First-principles data

monoclinic HfO₂ (P2₁/c, #14), indium at the hafnium position paired with fluorine at the oxygen position (In_Hf–F_O), in its lowest form at each charge by HSE06 (remark: the supercell may bias an open shell's anisotropy; not checked against measurements) => formation energy relative to the unstrained crystal at -1.5% hydrostatic volume strain, charge +1, Fermi energy at the valence band edge 60 meV, formation energy relative to the unstrained crystal at +1.5% hydrostatic volume strain, charge +1, Fermi energy at the valence band edge -80 meV, E_form(ε_biax = -2%) − E_form(ε_biax = 0), (001) plane, q = +1, E_F = E_V 30 meV, E_form(ε_biax = +2%) − E_form(ε_biax = 0), (001) plane, q = +1, E_F = E_V -113 meV, ΔE_f (q = +1, E_F = E_VBM) at -1% strain under uniaxial stress along [100] 4 meV, ΔE_f (q = +1, E_F = E_VBM) at +1% strain under uniaxial stress along [100] -12 meV
α-Al₂O₃ (R-3c, #167), zinc at the aluminum position paired with nitrogen at the oxygen position (Zn_Al–N_O), in its lowest form at each charge by HSE06 (remark: the supercell may bias an open shell's anisotropy; not checked against measurements) => ΔE_f (q = 0) at a hydrostatic volume change ΔV/V_0 = -1.5% 188 meV, ΔE_f (q = 0) at a hydrostatic volume change ΔV/V_0 = +1.5% -187 meV, formation enthalpy change of the defect in charge state 0 with -2% equibiaxial strain in the (001) plane 362 meV, formation enthalpy change of the defect in charge state 0 with +2% equibiaxial strain in the (001) plane -408 meV, change in defect formation energy at -1% strain under uniaxial stress along [100] for charge state 0, most favorable orientation 50 meV, change in defect formation energy at +1% strain under uniaxial stress along [100] for charge state 0, most favorable orientation -95 meV